## gas-phase oxidative addition of CH3OH to Ir(CH2CHCH2)(CO)3 to form IrH(CH2CHCH2)(CH3O)(CO)3
ωB97X-D3(BJ) results
r(O···H) in the product (cleaved bond): 2.60 Å
Mayer bond index for the cleaved O-H bond in the product: 0.00
r(Ir–O) for the bond formed in the product: 2.03 Å
Mayer bond order of the product's new iridium–oxygen bond: 0.65
r(Ir–H) for the bond formed in the product: 1.60 Å
Mayer bond order of the product's new iridium–hydrogen bond: 0.83

## reactant complex of the gas-phase oxidative addition Rh(hfac)(CO) + CH3OH → RhH(CH3O)(hfac)(CO), singlet; hfac: hexafluoroacetylacetonate
ωB97X-D3(BJ) results
O-H internuclear distance for the bond broken in going from reactants to products: 0.97 Å
Mayer bond order of the reaction's scissile O–H bond: 0.94
Rh-O bond distance (bond that forms during the reaction): 2.11 Å
Rh-O MBO (bond formed on reaction): 0.38
Rh-H bond distance (bond that forms during the reaction): 2.50 Å
Rh-H MBO (bond formed on reaction): 0.00